Calculations on Te on Si's site next to interstitial Cl in diamond cubic Si (Fd-3m) (charge +1, C1 but nearly Cs symmetry, atom: the defect's Cl, with 1 Si and 1 Te as neighbours) with r²SCAN (remark: may depend on the cell's size and k-points) yield a bond angle θ(Si-Cl-Te) of 146 degrees.
Calculations on a Zn atom (bonded to 3 O; to 4 O without the defect; 2.00 Å from the defect) at an O vacancy (charge 0; the missing O was bonded to 2 In and 3 Zn; nearest metals Zn at 2.0 Å, In at 2.0 Å, Zn at 2.1 Å, In at 2.2 Å and Zn at 2.5 Å) in In-Zn-O in the amorphous phase (In:Zn at. ratio 1:2) with r²SCAN (remark: not checked against measurements; a learned potential made the glass; it may ionize in a larger cell; with the core hole its sign may differ) yield an initial-state Zn 1s core-level binding energy shift relative to the Zn average in the defect-free film of 0.59 eV and a Zn 1s binding energy shift without final-state effects, relative to the same atom in the absence of the defect of 0.18 eV.
With scalar-relativistic r²SCAN, we obtain for an isolated neutral Sc–Mo atom pair (for the lowest-energy unrestricted determinant found) a ⟨S²⟩ value at R = 0.6 Å of 0.75, a ⟨S²⟩ value at R = 0.7 Å of 0.75, a ⟨S²⟩ value at R = 0.8 Å of 0.75, a ⟨S²⟩ value at R = 0.9 Å of 0.76, a ⟨S²⟩ value at R = 1 Å of 0.75 and a ⟨S²⟩ value at R = 1.1 Å of 0.75.
With a mean-field microkinetic model on RPBE//rev-vdW-DF2 (worse than guessing on published processes), we obtain for thermal ALD of WSi2 on Si-terminated tetragonal WSi2(112) from WOCl4, then SiH4 (doses: 10 Pa for 2 s then 100 Pa for 10 s, with 5 s purges) (remark: this model missed its lab check; some by-products' volatility is assumed; saturation is unsure, as dense layers rebuild the surface; no growth of WSi2, with solid SiO2 favoured; that may be false, as this functional puts deposition too far uphill; not yet steady) a net Si growth per cycle at 300 °C of -0.032 atoms/nm², a net W growth per cycle at 300 °C of 0.024 atoms/nm², a net Si growth per cycle at 400 °C of 0.28 atoms/nm² and a net W growth per cycle at 400 °C of 0.051 atoms/nm².
Calculations on a freestanding polar orthorhombic (Pmn2_1) HfO2 (100) slab with 8 cation layers (indexed with a = 3.4 Å, b = 5.1 Å, c = 3.8 Å, no adsorbates) with one-shot HSE06 on r²SCAN+rVV10 orbitals and geometries (remark: not checked against measurements; the k-mesh can miss a band edge) yield a mean IE of the two faces of 6.41 eV, an electron affinity χ (two-surface average) of 1.65 eV and a computed band gap (counting any surface states) of 4.8 eV.
Calculations on layered hexagonal (held flat) AlN with Ca on 12.5% of the cation sites and Zr on 12.5% of the cation sites (stress-free, one quasi-random Al36Ca6Zr6N48 cell) with r²SCAN (remark: not checked against measurements) yield an a of 3.433 angstrom and a cell length c of 4.377 angstrom.
Calculations on CsCl-type MgAu ((001) surface orientation, in-plane transport direction orthogonal to [100], no grain boundaries, purely diffuse surface scattering) with r²SCAN + a Boltzmann size-effect model (remark: not checked against measurements; its bulk resistivity comes from a calculation that missed its lab check) yield a resistivity at 295 K for a film thickness of 5 nm of 13.5 μΩ-cm, a resistivity at 295 K for a film thickness of 10 nm of 9.78 μΩ-cm and a resistivity at 295 K for a film thickness of 20 nm of 7.76 μΩ-cm.
Calculations on the reaction Mo(C6H6)2 → Mo(C6H6)* + C6H6 on β-Si3N4(0001) with 6.0 OH and 6.0 NH per nm² (1.50 nm² cell) with rev-vdW-DF2//r²SCAN+rVV10 (remark: r2SCAN+rVV10 missed its lab check on barriers; a lower path may exist; from a constrained structure, not a true saddle; the slab has a lower form) yield a reaction barrier from the adsorbed state of 2.94 eV.
With r²SCAN+rVV10, we obtain for Mo(CO)6 adsorbed on a full inhibitor layer of HCOOH (bound by HCOOH → CHO2* + ½ H2; 7.2 per nm²), less one molecule per cell, on bare Mo(110) (1.54 nm² cell) a d(O_ads–Mo_surf), shortest of 2.21 angstrom, a vertical position of the precursor's Mo atom relative to the topmost non-hydrogen atom of the unperturbed layer, positive above of 2.7 angstrom and a net molecular charge in the adsorbed state (Bader partitioning) of -0.18 e.
Calculations on W (Im-3m) with r²SCAN+rVV10 yield a cohesive energy of the solid of 8.35 eV per atom. As measured, W (Im-3m) has a cohesive energy of 8.8 eV per atom (sublimation energy).
With r²SCAN, we obtain for tungsten impurity atoms dissolved in scandium trialuminide (Pm-3m, #221) (chemical potentials bounded by the elemental phases or spontaneous vacancy formation, competing compounds not considered) (remark: this method missed its lab check) an equilibrium activation energy for diffusion by the Al vacancy mechanism, relative to its most stable site (Al-rich limit) of 4.66 eV and an equilibrium activation energy for diffusion by the Al vacancy mechanism, relative to its most stable site (Sc-rich limit) of 3.05 eV.
With transition-state theory on r²SCAN+rVV10, we obtain for the reaction Ta(NMe2)5 → C10H29N5Ta* + H* (by C-H scission; Ta(NMe2)5 = pentakis(dimethylamido)tantalum) at a full inhibitor layer of acetic acid (bound by AcOH → C2H3O2* + ½ H2; 7.6 per nm²) on Ru (0001), bare (1.57 nm² slab cell, gas phase at 10 Pa) (remark: not checked against measurements; from a constrained structure, not a true saddle; the inhibitors move aside, over an unknown barrier; with estimated vibrations) an Arrhenius activation energy for reaction from the adsorbed state (250 °C) of 4.50 eV, a log10 of the prefactor of the reaction from the adsorbed state in s⁻¹ at 250 °C of 9.6, a log10(k/s⁻¹) from the adsorbed state at 250 °C of -33.8 and a log10 of the reaction probability per impingement at T = 250 °C of -48.5.
Calculations on (Be, Si)-codoped w-GaN with Be on 12.5% and Si on 12.5% of cation sites (0 GPa, Ga36Be6Si6N48 quasirandom supercell, single configuration) with r²SCAN+rVV10 yield a volume per cation of 21.11 Å^3, a c/a of 1.629 and a u_avg (wurtzite internal parameter) of 0.3775.
Calculations on a parallel bilayer of PtSe2 on HfSe2 with its upper layer shifted 5/6 of the cell's long diagonal from AbC CaB stacking (sites lettered from the bottom, anions in capitals, strained to a common lattice, AbC AbC is at 1/3) with r²SCAN+rVV10 (remark: not checked against measurements) yield a total energy relative to the AbC AbC-stacked bilayer of 61.07 meV per unit cell, an interlayer gap Δz between the interfacial atomic planes of 3.497 angstrom and a potential step ΔV (upper minus lower vacuum) of 29.3 mV.
With r²SCAN+rVV10, we obtain for tetragonal (P42/nmc) Hf0.5Zr0.5O2 (clamped to the polar phase's (111) plane at -2% biaxial strain, in its own lowest orientation, one quasi-random Hf16Zr16O64 cell) (remark: not checked against measurements; the tetragonal cell is distorted, and is tetragonal only on average) a one third of the trace of the optical dielectric tensor of 4.79.
With RPBE, we obtain for interstitial C at the metastable form of the coincidence interface of RuAl(110) with O-terminated α-quartz SiO2(0001) (one solute atom per 1.26 nm², matched at 10:6 surface cells, rotated by 0°, SiO2 strained by 1.1% and -1%) (remark: not checked against measurements; an idealized interface, with no sites tried inside the SiO2; the partner has distorted; the clean interface may be only metastable; the host has moments that may be an artifact; the interface was relaxed in a higher electronic state) a segregation energy of the most favorable segregation site, with respect to an interstitial site in bulk RuAl (negative for binding) of -0.98 eV.
With RPBE, we obtain for W occupying Si sites at the coincidence-lattice interface of tetragonal WSi2(110) against N-terminated TiN(111) (Γ = 1/0.71 nm⁻² (antisite atoms), 4:9 surface-cell registry, azimuthal rotation 0.2°, TiN strained 1.2% and 0.4%) (remark: the same calculation in r2SCAN missed its lab check; an idealized interface, with no sites tried inside the TiN) a Rice–Wang ΔW_sep per antisite atom (WSi2 fracture surface, < 0 embrittling) of -0.86 eV.
Calculations on the reaction NH3* + F* → NH2* + HF* on Si-terminated IrSi(011) (axes b < a < c) with harmonic transition-state theory on rev-vdW-DF2 (remark: this method missed its lab check on barriers; no saddle was found on the path) yield a common logarithm of the rate constant of the forward reaction in s⁻¹ per site, at 200 °C and unit coverages of -2.9, a common logarithm of the rate constant of the forward reaction in s⁻¹ per site, at 300 °C and unit coverages of -0.2 and a common logarithm of the rate constant of the forward reaction in s⁻¹ per site, at 400 °C and unit coverages of 1.7.
With r²SCAN-D4//ωB97X-D3(BJ), we obtain for gaseous IrI(CO)2 (name: dicarbonyliodoiridium) (remark: not checked against measurements) an IE_v of 9.10 eV, an IE_ad of 8.92 eV and an adiabatic electron affinity (EA_a) of 2.31 eV.
With rev-vdW-DF2//r²SCAN+rVV10, we obtain for the reaction O-H* + MoOF4 → O-MoOF3* + HF at a full inhibitor layer of aniline (bound by aniline + OH* → C6H6N* + H2O; 4.5 per nm²) on amorphous Al2O3 with 7.2 OH per nm² (1.11 nm² cell) (remark: not checked against measurements; includes a rearrangement of the surface; one patch of a glass that a learned potential made; other bonds change too; the slab has a lower form) a reaction energy from the separated reactants to the separated products of 0.03 eV.
Calculations on an O atom (bonded to 1 In and 3 Zn; 3.86 Å from the defect) at interstitial H (charge -1; as H on metal; nearest metals In at 1.9 Å, Zn at 1.9 Å, Zn at 2.5 Å, In at 3.2 Å and In at 3.3 Å) in a-InGaZnO4 (cooling rate 3 K/ps) with LAK on r²SCAN geometries (remark: such values missed their lab check; a learned potential made the glass; usually not the lowest form at this charge; includes a lasting rearrangement of the glass) yield a ¹⁷O quadrupolar coupling constant C_Q of -2.45 MHz.
With PBEsol on r²SCAN+rVV10 geometries, we obtain for S on the O site at the 180° domain boundary on the (21-30) plane in wurtzite ZnO (IDB*-type boundary kinked every 2½ cells, advancing by displacement of its kinks, defect in the 0 charge state, 89 Å² of wall per defect) (remark: not checked against measurements) a ΔE‡ of the domain-wall step through the defect, easier direction of 0.386 eV, a ΔE‡ of the domain-wall step through the defect, harder direction of 0.390 eV, an overall activation energy for the domain wall to cross the defect, easier direction of 0.525 eV, an overall energy barrier for the domain wall to pass the defect, harder direction of 0.539 eV and a domain-wall motion barrier without the defect, for the same wall area of 0.482 eV.
With harmonic transition-state theory on rev-vdW-DF2, we obtain for splitting of IrCl(CO)* into IrCl* + CO* on the mixed aluminum/iridium-terminated IrAl(110) surface (remark: this method missed its lab check on barriers) a base-10 logarithm of the forward reaction rate constant in s⁻¹ at 200 °C of 2.5, a base-10 logarithm of the forward reaction rate constant in s⁻¹ at 300 °C of 4.3, a base-10 logarithm of the forward reaction rate constant in s⁻¹ at 400 °C of 5.5 and a 300 °C reverse rate constant per site at unit coverages, log10(k/s⁻¹) of 3.8.
With r²SCAN+rVV10, we obtain for the reaction Si2H6(g) → Si2H5* + H* (dissociative adsorption) at the two atoms of one dimer (bare Si and bare Si) on clean Si(001)-(2×1) with one subsurface As atom just below the reaction site (A = 2.36 nm² per surface cell) a transition-state interatomic distance of the Si–Si bond made in the reaction of 2.88 angstrom, a transition-state interatomic distance of the H–Si bond made in the reaction of 1.59 angstrom, a TS bond length of the Si–H bond that is cleaved of 1.76 angstrom and a lower limit of the transition-state imaginary frequency of 197 1/cm.